Calculated properties

When an In atom (with a share of the trapped electrons; neighbours O at 2.22, 2.31, 2.36 and 2.43 Å; nearest metal Zn at 2.96 Å; 2.47 Å from the defect) at interstitial H (charge -1; as a hydroxyl; nearest metals Zn at 2.4 Å, In at 2.5 Å, In at 2.5 Å, In at 2.6 Å and Ga at 2.9 Å) in amorphous InGaZnO4 with a low mass density of 5.53 g cm⁻³ is calculated with LAK ΔSCF on r2SCAN geometries (remark: not checked against measurements; a learned potential made the glass; it may ionize in a larger cell; metals trap two of the electrons, and in HSE06 such forms are almost never as stable as charge +1; without the cell's charged background, about 0.2 eV higher per unit of positive charge), the In 3d BE shift vs. mean In BE of the defect-free film is -0.86 eV.
We ran r2SCAN ΔSCF on an In atom (neighbours O at 2.07, 2.07, 2.07, 2.16 and 2.19 Å; nearest metal In at 3.15 Å) in am-In2O3 (defect-free, quenched sample 2) (remark: not checked against measurements; a learned potential made the glass) and found that its In 3d BE shift vs. mean In BE of the defect-free film is -0.31 eV.
We ran PBEsol ΔSCF on HSE06 geometries on an In atom (bonded to 7 O at 2.20 to 2.40 Å; 4.6 Å into the amorphous In2O3 from the interface) in a stack of amorphous HfO2/amorphous In2O3 heterostructure (remark: atoms' shifts narrowly missed their lab check; one small model of the interface) and found that its ΔEB(In 3d) referenced to the average line position inside the a-In2O3 layer is -0.02 eV, its initial-state (IS) term of the In 3d core-level shift (CLS) with the mean line inside the amorphous In2O3 taken as zero is -0.03 eV and its In 3d final-state shift vs. the mean BE inside the a-In2O3 layer is 0.01 eV.
We ran LAK ΔSCF on r2SCAN geometries on an In atom (neighbours O at 2.05, 2.07, 2.07 and 2.10 Å; nearest metal Ga at 2.98 Å; 2.12 Å from the defect) at an O vacancy (charge +2; the missing O was bonded to 4 In; nearest metals In at 2.1 Å, In at 2.2 Å, In at 2.6 Å, In at 2.9 Å and In at 3.5 Å) in amorphous multicomponent oxide with In, Ga and Zn cations in a mole ratio of 2:1:1 (remark: not checked against measurements; a learned potential made the glass; without the cell's charged background, about 0.2 eV higher per unit of positive charge) and found that its In 3d BE shift vs. mean In BE of the defect-free film is 0.26 eV.
We ran LAK ΔSCF on r2SCAN geometries on an In atom (with a share of the trapped electrons; neighbours O at 2.10, 2.17, 2.24 and 2.29 Å; nearest metal In at 2.92 Å; 1.67 Å from the defect) at an O vacancy holding one H (charge -1; as H on metal; the missing O was bonded to 3 In and 1 Ga; nearest metals In at 1.6 Å, In at 1.7 Å, In at 2.5 Å, In at 3.3 Å and In at 3.4 Å) in amorphous multicomponent oxide with In, Ga and Zn cations in a mole ratio of 4:1:1 (remark: not checked against measurements; a learned potential made the glass; it may ionize in a larger cell; metals trap two of the electrons, and in HSE06 such forms are almost never as stable as charge +1; without the cell's charged background, about 0.2 eV higher per unit of positive charge) and found that its In 3d BE shift vs. mean In BE of the defect-free film is -0.61 eV.
When the metal atom (of those within 4 Å) whose 1s level changes most at an O vacancy (charge +2) in amorphous In-Ga-Zn oxide (In:Ga:Zn = 5:1:6) is calculated with LAK ΔSCF on r2SCAN geometries (remark: not checked against measurements; a learned potential made the glass; without the cell's charged background, about 0.2 eV higher per unit of positive charge; some sites aren't minima in HSE06; some sites include a lasting rearrangement of the glass), the mean In 3d core-level binding-energy shift over 8 In sites (relative to the In mean in the defect-free film) is 0.32 eV, the In 3d binding energy minus its mean value in the defect-free film (minimum over 8 In sites) is -0.01 eV, the XPS binding-energy shift of In 3d from the indium average in the defect-free film (highest value among 8 sites where the probed atom is In) is 0.52 eV, the In 3d core-level shift (CLS) averaged over the 4 sites with 4 O as bonded neighbours and referenced to the mean In binding energy in the defect-free film is 0.36 eV and the In 3d core-level shift (CLS) averaged over the 3 sites with 5 O as bonded neighbours and referenced to the mean In binding energy in the defect-free film is 0.31 eV.
When an In atom (with a share of the trapped electrons; neighbours O at 2.13, 2.14, 2.14 and 2.32 Å; nearest metal Ga at 2.61 Å; 4.18 Å from the defect) at interstitial H (charge -1; as a hydroxyl; nearest metals Zn at 2.3 Å, Ga at 2.3 Å, Zn at 2.6 Å, Zn at 2.7 Å and In at 2.7 Å) in amorphous multicomponent oxide with In, Ga and Zn cations in a mole ratio of 4:2:3 is calculated with r2SCAN ΔSCF (remark: not checked against measurements; a learned potential made the glass; metals trap two of the electrons, and in HSE06 such forms are almost never as stable as charge +1; without the cell's charged background, about 0.2 eV higher per unit of positive charge), the In 3d BE shift vs. mean In BE of the defect-free film is -0.45 eV.
We ran HSE06 ΔSCF on r2SCAN geometries on a metal with a share of the trapped electrons at an O vacancy (charge 0) in amorphous In-Ga oxide (In:Ga = 3:1) (remark: not checked against measurements; a learned potential made the glass; some sites may ionize in a larger cell; some sites aren't minima in HSE06; some sites include a lasting rearrangement of the glass) and found that its mean In 3d core-level binding-energy shift over 16 In sites (relative to the In mean in the defect-free film) is -0.41 eV, its In 3d binding energy minus its mean value in the defect-free film (minimum over 16 In sites) is -0.61 eV, its XPS binding-energy shift of In 3d from the indium average in the defect-free film (highest value among 16 sites where the probed atom is In) is -0.14 eV, its intersite spread in the chemical shift of the In 3d photoelectron binding energy (1σ, restricted to the 16 sites where that atom is In) is 0.13 eV, its In 3d core-level shift (CLS) averaged over the 3 sites with 3 O as bonded neighbours and referenced to the mean In binding energy in the defect-free film is -0.51 eV and its In 3d core-level shift (CLS) averaged over the 8 sites with 4 O as bonded neighbours and referenced to the mean In binding energy in the defect-free film is -0.41 eV.
When an In atom (with a share of the trapped electrons; neighbours O at 2.17, 2.21, 2.23 and 2.29 Å; nearest metal In at 2.87 Å; 1.83 Å from the defect) at an O vacancy (charge 0; the missing O was bonded to 2 In and 1 Ga; nearest metals In at 1.6 Å, In at 1.8 Å, Ga at 2.2 Å, Ga at 3.6 Å and Ga at 3.7 Å) in indium gallium oxide (amorphous, 1 In per 1 Ga) is calculated with HSE06 ΔSCF on r2SCAN geometries (remark: not checked against measurements; a learned potential made the glass), the In 3d BE shift vs. mean In BE of the defect-free film is -0.43 eV.
We ran r2SCAN ΔSCF on an In atom (with a share of the trapped electrons; neighbours O at 2.11, 2.14, 2.26 and 2.46 Å; nearest metal In at 2.83 Å; 1.69 Å from the defect) at an O vacancy holding one H (charge -1; as H on metal; the missing O was bonded to 3 In and 1 Zn; nearest metals In at 1.7 Å, In at 2.3 Å, In at 2.5 Å, In at 2.5 Å and Zn at 3.5 Å) in indium zinc oxide (amorphous, 1 In per 1 Zn) (remark: not checked against measurements; a learned potential made the glass; it may ionize in a larger cell; metals trap two of the electrons, and in HSE06 such forms are almost never as stable as charge +1; without the cell's charged background, about 0.2 eV higher per unit of positive charge) and found that its In 3d BE shift vs. mean In BE of the defect-free film is -0.57 eV.
When an In atom (bonded to 6 O at 2.14 to 2.24 Å; 2.8 Å into the amorphous In3GaZn2O8 from the interface) in a stack of amorphous Al2O3 on amorphous In3GaZn2O8 is calculated with PBEsol ΔSCF on HSE06 geometries (remark: atoms' shifts narrowly missed their lab check; one small model of the interface), the ΔEB(In 3d) referenced to the average line position inside the a-In3GaZn2O8 layer is -0.14 eV, the initial-state (IS) term of the In 3d core-level shift (CLS) with the mean line inside the amorphous In3GaZn2O8 taken as zero is -0.28 eV and the In 3d final-state shift vs. the mean BE inside the a-In3GaZn2O8 layer is 0.14 eV.
When an In atom (with a share of the trapped electrons; neighbours O at 2.08, 2.09 and 2.14 Å; nearest metal Zn at 2.77 Å; 1.24 Å from the defect) at an O vacancy (charge 0; the missing O was bonded to 3 In and 1 Zn; nearest metals In at 1.2 Å, Zn at 2.1 Å, In at 2.3 Å, In at 3.1 Å and In at 3.2 Å) in amorphous In-Zn oxide (In:Zn = 1:2) is calculated with r2SCAN ΔSCF (remark: not checked against measurements; a learned potential made the glass; the structure isn't a minimum in HSE06), the In 3d BE shift vs. mean In BE of the defect-free film is -0.52 eV.